Simulation summary

Calculations on Zr₄CoAg in P4/mmm with r2SCAN yield a shear elastic modulus of 52.5 GPa, an E of 136 GPa, a Poisson coefficient of 0.30, a mass density of 7.36 g/cm^3, a modulus of hydrostatic compression of 111 GPa and an A^U of 0.55.